DFT results

HISS + one-dimensional multiphonon theory with HSE06 coupling run on orthorhombic Si2N2O in Cmc21, #36, B(Si) defect, μ_tot(q = +1) = 2 μB, μ_tot(q = 0) = 1 μB (remark: such values missed their lab check badly, and real capture can be far faster) finished: direct multiphonon capture cross-section at 300 K (hole capture at charge 0) = 2.4e-15 cm²
HISS + one-dimensional multiphonon theory with HSE06 coupling run on wurtzite GaN in P63mc, Be on Ga's site next to Ca on Ga's site, net spin 1 μB at charge -1 and 0 μB at charge -2 (remark: the pair isn't bound at some charges; from an extrapolated curve; other routes probably dominate; such values missed their lab check badly, and real capture can be far faster) finished: direct multiphonon capture cross-section at 300 K (hole capture at charge -2) = 7.3e-17 cm²
HSE06 + one-dimensional multiphonon theory run on wurtzite ZnO in P63mc, Cu on Zn's site next to interstitial H, net spin 1 μB at charge +1 and 0 μB at charge 0 (remark: such values missed their lab check badly, and real capture can be far faster) finished: direct multiphonon capture cross-section at 300 K (electron capture at charge +1) = 9.5e-14 cm², direct multiphonon capture cross-section at 150 K (electron capture at charge +1) = 2.2e-13 cm², direct multiphonon capture cross-section at 450 K (electron capture at charge +1) = 5.5e-14 cm², direct multiphonon capture coefficient at 300 K (electron capture at charge +1) = 2.2e-06 cm³/s, activation energy of the capture cross-section near 300 K (electron capture at charge +1) = -0.03 eV
r²SCAN + one-dimensional multiphonon theory with HSE06 coupling run on beta-Si3N4, Ti(Si)-H(i) complex, M_tot = 1 μ_B at q = 0, M_tot = 0 μ_B at q = -1, metastable state at q = -1 (remark: a lower electronic state was found; such values missed their lab check badly, and real capture can be far faster) finished: direct multiphonon capture cross-section at 300 K (electron capture at charge 0) = 1.2e-14 cm²
HISS + one-dimensional multiphonon theory with HSE06 coupling run on rutile TiO2 in P42/mnm, #136, Ru(Ti) defect, μ_tot(q = 0) = 2 μB, μ_tot(q = -1) = 1 μB (remark: depends on the cell's size; such values missed their lab check badly, and real capture can be far faster) finished: direct multiphonon capture cross-section at 300 K (electron capture at charge 0) = 4.8e-18 cm²
r²SCAN + one-dimensional multiphonon theory with HSE06 coupling run on zinc-blende GaAs, Fe(i) defect, M_tot = 4 μ_B at q = +2, M_tot = 3 μ_B at q = +1, metastable state at q = +1 (remark: from an extrapolated curve; such values missed their lab check badly, and real capture can be far faster) finished: direct multiphonon capture cross-section at 300 K (hole capture at charge +1) = 1.5e-16 cm²
r²SCAN + one-dimensional multiphonon theory with HSE06 coupling run on zinc-blende GaP, Sb(Ga) defect, μ_tot(q = +1) = 1 μB, μ_tot(q = 0) = 0 μB (remark: other routes probably dominate; such values missed their lab check badly, and real capture can be far faster) finished: direct multiphonon capture cross-section at 300 K (hole capture at charge 0) = 2e-24 cm²
DD-r²SCAN + one-dimensional multiphonon theory with HSE06 coupling run on zinc-blende SiGe, V(Si)-H(i) complex, chemically ordered alloy, total spin moment of 2 μ_B in the -1 charge state and 1 μ_B in the -2 charge state (remark: the spin is unsure; from an extrapolated curve; such values missed their lab check badly, and real capture can be far faster) finished: direct multiphonon capture cross-section at 300 K (electron capture at charge -1) = 1.2e-16 cm²
HSE06 + one-dimensional multiphonon theory run on monoclinic InGaZnO4 in P2/m, #10, Mg(Zn)-N(O) complex, ordered-cation cell, O site, neighbours 2 Ga + 2 Zn, d_avg = 1.99 Å, M = 2 μB (q = +3), M = 1 μB (q = +2), metastable at q = +3 (remark: one charge is never the lowest (negative U); the pair isn't bound at some charges; from an extrapolated curve; other routes probably dominate; depends on where the coupling is taken; such values missed their lab check badly, and real capture can be far faster) finished: direct multiphonon capture cross-section at 300 K (electron capture at charge +3) = 5.7e-15 cm², direct multiphonon capture cross-section at 150 K (electron capture at charge +3) = 5.2e-15 cm², direct multiphonon capture cross-section at 450 K (electron capture at charge +3) = 6.2e-15 cm², direct multiphonon capture coefficient at 300 K (electron capture at charge +3) = 1.3e-07 cm³/s, activation energy of the capture cross-section near 300 K (electron capture at charge +3) = 0.01 eV
DD-r²SCAN + one-dimensional multiphonon theory with HSE06 coupling run on wurtzite BeO in P63mc, #186, V(Be) defect, μ_tot(q = 0) = 2 μB, μ_tot(q = -1) = 1 μB (remark: from an extrapolated curve; such values missed their lab check badly, and real capture can be far faster) finished: direct multiphonon capture cross-section at 300 K (hole capture at charge -1) = 1.5e-16 cm²
DD-r²SCAN + one-dimensional multiphonon theory with HSE06 coupling run on c-Si, Au(Si)-Sn(Si) complex, μ_tot(q = +1) = 2 μB, μ_tot(q = 0) = 1 μB (remark: the spin is unsure; the carrier changes its orbital on the way; from an extrapolated curve; such values missed their lab check badly, and real capture can be far faster) finished: direct multiphonon capture cross-section at 300 K (hole capture at charge 0) = 4.1e-15 cm²
DD-r²SCAN + one-dimensional multiphonon theory with HSE06 coupling run on romarchite (SnO), V(O) defect, μ_tot(q = +2) = 0 μB, μ_tot(q = +1) = 1 μB (remark: one charge is never the lowest (negative U); such values missed their lab check badly, and real capture can be far faster) finished: direct multiphonon capture cross-section at 300 K (hole capture at charge +1) = 2.3e-16 cm²
r²SCAN + one-dimensional multiphonon theory with HSE06 coupling run on β-Ga2O3, C(O)-V(O) complex, 4-fold Ga-coordinated O site (mean distance 2.01 Å) and 3-fold Ga-coordinated O site (mean distance 1.87 Å), total magnetic moment 1 μB for q = -1 and 0 μB for q = -2, metastable configuration for q = -1 (remark: one charge is never the lowest (negative U); the carrier changes its orbital on the way; the host also self-traps holes; from an extrapolated curve; other routes probably dominate; such values missed their lab check badly, and real capture can be far faster) finished: direct multiphonon capture cross-section at 300 K (hole capture at charge -2) = 5.6e-18 cm²
HSE06 + one-dimensional multiphonon theory run on 4H-SiC in P63mc, #186, S(C)-N(i) complex, C(h) site, total magnetization 0 μ_B (q = +1) and 1 μ_B (q = 0), metastable structure at q = 0 (remark: one charge is never the lowest (negative U); from an extrapolated curve; near or past the s-wave limit, so it only shows fast capture; such values missed their lab check badly, and real capture can be far faster) finished: direct multiphonon capture cross-section at 300 K (electron capture at charge +1) = 2.7e-13 cm², direct multiphonon capture cross-section at 150 K (electron capture at charge +1) = 5.7e-13 cm², direct multiphonon capture cross-section at 450 K (electron capture at charge +1) = 1.7e-13 cm², direct multiphonon capture coefficient at 300 K (electron capture at charge +1) = 5.4e-06 cm³/s, activation energy of the capture cross-section near 300 K (electron capture at charge +1) = -0.03 eV
DD-r²SCAN + one-dimensional multiphonon theory with HSE06 coupling run on bixbyite In2O3 in Ia-3, Zn on In's site, on the In site with 6 O neighbours at a mean 2.19 Å, net spin 1 μB at charge 0 and 0 μB at charge -1, in a metastable form at charge 0 (remark: the same atoms are lower as another defect; other routes probably dominate; such values missed their lab check badly, and real capture can be far faster) finished: direct multiphonon capture cross-section at 300 K (electron capture at charge 0) = 9.8e-21 cm²
HSE06 + one-dimensional multiphonon theory run on monoclinic HfO2 in P21/c, C on O's site next to a vacancy of O, on the O site with 4 Hf neighbours at a mean 2.20 Å and the O site with 3 Hf neighbours at a mean 2.08 Å, net spin 1 μB at charge +3 and 0 μB at charge +2, in a metastable form at charge +3 (remark: it has rearranged away from the named sites; one charge is never the lowest (negative U); the host also self-traps holes; the repulsion is overstated; such values missed their lab check badly, and real capture can be far faster) finished: direct multiphonon capture cross-section at 300 K (hole capture at charge +2) = 6.5e-23 cm², direct multiphonon capture cross-section at 450 K (hole capture at charge +2) = 1.2e-21 cm², direct multiphonon capture coefficient at 300 K (hole capture at charge +2) = 4.3e-16 cm³/s, activation energy of the capture cross-section near 300 K (hole capture at charge +2) = 0.19 eV